Sr2Hf3S8 (C2/m); HSE06; calculated lowest direct bandgap 2.69 eV
Ti2SiN4 (P2_1/c, #14); r²SCAN+rVV10; V/N 10.9 Å³ per atom
BeCo2O4 (Fd-3m, #227); r2SCAN; shear modulus 145 GPa; Young's modulus 364 GPa
MnNb4Te4 (P4/m, #83); r2SCAN; V/N 31.5 Å³ per atom
MgMo2N4 (R-3m); r2SCAN; heat of formation -0.79 eV/atom
VCu3P2 (P4_2/mcm, #132); r²SCAN+rVV10; largest atomic magnetic moment 0.91 μB; μ0M 0.00 T; abs((N_↑ − N_↓)/(N_↑ + N_↓)) at EF 0.00 %; E(lowest non-FM order) − E(FM) -14 meV per magnetic atom
BaLaTaO5 (Pnma), no spin; r2SCAN; V/N 15.5 Å³ per atom
Sc4Se5 (C2/c, #15); r²SCAN+rVV10; magnetic moment per atom 0.00 μB per atom
Li4RhBeH4 (P4/nmm, #129); a learned potential, on a structure that the potential relaxed and DFT didn't; volume after relaxation with a machine-learning interatomic potential instead of DFT 8.59 Å³ per atom; formation energy from a machine-learning potential on its own relaxed structure without DFT relaxation -0.382 eV/atom; MLIP energy above competing phases (MLIP-relaxed structure, no DFT relaxation) 124 meV per atom
FeCo3Ni3B3 (P6_3mc, #186), (11-20) surface; PBEsol; surface energy σ 2.88 J m⁻²
ZnGaSi2P4 (C2, #5); r²SCAN+rVV10; decomposition energy ΔEd (compound minus competing phases) 30 meV per atom; atomisation energy per atom 3.91 eV/atom
NiTi7N8 (P2_1/m, #11), double counting: fixed, bands: r2scan, kelvin: 600; r²SCAN+DMFT at 600 K with a fixed double counting; magnetic-ion contribution to the states at the poorer edge of the DMFT gap (0 if there is no gap or a wide band sets it) 0.00 %
VCrAl4 (P6_422, #181), non-spin-polarized; r2SCAN; ρ 4.08 g/cm³; atomisation energy per atom 3.73 eV/atom; electronic density of states at the Fermi level N(EF) 1.044 per eV per atom
Zr2RuO6 (P2_1/c, #14); r2SCAN; ρ 6.09 g/cm³; decomposition energy ΔEd (compound minus competing phases) 143 meV per atom; atomisation energy per atom 6.61 eV/atom
Mg2PdO4 (Imma); r2SCAN; shear modulus 64 GPa; Young's modulus 168 GPa
Ba2SrAl2N4 (P2/c); r2SCAN; ρ 5.10 g/cm³; decomposition energy ΔEd (compound minus competing phases) 12 meV per atom; atomisation energy per atom 4.72 eV/atom